DFT results

r2SCAN ΔSCF on r2SCAN+rVV10 geometries predicts that a surface O atom (bonded to Si, and to Si of the adsorbate; 3.3 Å below the adsorbate-free surface's top heavy atom) beside the adsorbed product of the step O-H* + SiMe3(NMe2) → O-SiMe3* + HNMe2 on α-cristobalite SiO2(101) with 2.4 OSiMe3 and 2.4 OH per nm² (coverage 0.61 per nm²) (remark: its lab check passed, but had no case like this; one of several forms of this termination; the product may have lower forms) has an O 1s BE (vs. E_vac of the adsorbate-free surface, one-point calibration to experiment) of 536.67 eV, an oxygen 1s core-electron binding energy shift (ΔCEBE) from the same level in the substrate of -0.60 eV, an initial-state contribution to the O 1s core-level shift relative to the substrate peak of -0.42 eV and a final-state (screening) contribution to the O 1s binding energy shift from the substrate line of -0.18 eV.